Simulation summary

Task: estimate the DFT-r2SCAN result for C on Si's site near the interface of SiO2 on 4H-SiC(1-100) (5.6 Å into the 4H-SiC from interface 2, at a site bonded to 4 C) (remark: one site in one model; shallow levels aren't counted).
Answer: stable charge state q for all Fermi levels in the 4H-SiC gap 0.00 e